Computed values

In on Si's site next to Zn on Si's site in diamond cubic Si [Fd-3m] (charge 0, spin 1/2, about Cs symmetry, nucleus: In with 3 Si at 2.52 to 2.54 Å and 1 Zn at 2.89 Å, part of the defect, 3.94 Å from the atom with the most spin) was studied in HSE06 (remark: the cell is far too small for this state), where its integrated spin magnetization in the atom's Voronoi volume equals 0.017 electrons, its s contribution to the site's PAW-sphere spin magnetisation equals -0.002 electrons, its l = 1 component of the spin population in the atom's PAW sphere equals 0.027 electrons and its d-orbital spin population in the atom's PAW sphere equals 0.008 electrons.
Substitutional carbon on the oxygen site in ferroelectric orthorhombic hafnium dioxide (charge +1, spin 1/2, on the O site with 4 Hf at a mean 2.18 Å, about C1 symmetry, nucleus: Hf with 6 O at 2.05 to 2.25 Å and 1 C at 2.36 Å, 2.36 Å from the atom with the most spin) was studied in HSE06 (remark: the electron may be partly the host's own), where its integrated spin magnetization in the atom's Voronoi volume equals 0.054 electrons, its s contribution to the site's PAW-sphere spin magnetisation equals 0.002 electrons, its l = 1 component of the spin population in the atom's PAW sphere equals 0.004 electrons and its d-orbital spin population in the atom's PAW sphere equals 0.039 electrons.
A silicon vacancy complexed with substitutional fluorine on the carbon site in 4H-carborundum (4H polytype, charge 0, spin 1/2, on the hexagonal site of C and the quasi-cubic site of Si, about C1 symmetry, nucleus: Si with 4 C at 1.83 to 1.90 Å, 1.83 Å from the atom with the most spin, the 3rd highest in isotropic coupling's size of 3 such) was studied in HSE06, where its integrated spin magnetization in the atom's Voronoi volume equals 0.014 electrons, its s contribution to the site's PAW-sphere spin magnetisation equals -0.003 electrons, its l = 1 component of the spin population in the atom's PAW sphere equals -0.006 electrons and its d-orbital spin population in the atom's PAW sphere equals 0.011 electrons.